Crystal; Symmetry; Case; Functional; Remark; Formation enthalpy [eV per atom]
Ir2Co3; I4/mmm; -; PET-OMat-S (machine-learned potential); -; 0.06
LiHg2TlS4; I-42m; -; r2SCAN; -; -0.53
Ta7Pd6; R-3m; -; r2SCAN; -; -0.19
In4Ga2P3As3; P3m1; -; GAM; -; -0.14
CsTlRuBr6; F-43m; -; r2SCAN; -; -1.06
Cs2Na2NiPdSe4; Pmm2; -; BLYP; doubtful: it includes the strain energy of another functional's geometry; -0.82
CuBS2; P21; -; PBEsol+D3; doubtful: it includes the strain energy of another functional's geometry; -0.36
Ca4Zr4O11; Amm2; -; PBEsol; -; -3.20
W2AlInS8; C2/m; C2/m site ordering, fraction of unlike pairs = 0%; PBEsol; -; -0.57
YAl2CNO; R-3m; -; PBEsol; -; -1.61
Hg2InAlCl4; Cm; -; HSE06; doubtful: it includes the strain energy of another functional's geometry; -1.05
Sn3Bi; I-42d; -; PBEsol; -; -0.01
Li3BiS4; I4/mmm; -; r2SCAN; -; -0.78
Hf2MoMn3; R-3m; -; vdW-DF-C09; doubtful: it includes the strain energy of another functional's geometry; -0.21
Gd3Cd7; Cmmm; -; r2SCAN; -; -0.26
PdCu2Cd2; R-3m; -; PET-OMat-S (machine-learned potential); -; -0.07
VMnCoCu; Pmmm; -; r2SCAN; doubtful; -0.07
HfSnS2Se2; Cm; -; HSE06+D3(BJ); -; -1.06
Ni9ZnSb2; P4/mmm; -; r2SCAN; -; -0.11
BeCdSnGeP4; I-4; -; HSE06; -; -0.17
W2Ti2Se3Te5; P3m1; -; optB88-vdW; doubtful: it includes the strain energy of another functional's geometry; -0.46
BaPt; P63/mmc; -; HSE06; -; -0.88
GeWSSe3; Pm; -; LAK; doubtful: it includes the strain energy of another functional's geometry; -0.22
ZnH12TeO9; R3; -; HSE06; -; -1.11
Ca3RuFe2O9; P4/mmm; -; r2SCAN; doubtful; -2.17
Mn2CrTe6; C2/m; -; rev-vdW-DF2; -; -0.19
Sr2PtCoSi2; P-4m2; -; HSE06; -; -0.56
Nb5W4Cr; P4/mmm; -; r²SCAN+rVV10; -; 0.02
C18H10F2N2S4; P-1; -; SevenNet-l3i5 (machine-learned potential); doubtful: it includes the strain energy of another functional's geometry; -0.11
Sr2Zn3Ga4Sn; P-4m2; -; AM05; doubtful: it includes the strain energy of another functional's geometry; -0.36
ordered CaIn0.8Al0.2; P4/mmm; -; PET-OMAD-S (machine-learned potential); -; -0.45
Mo2Si; P-31m; -; PBEsol; -; 0.28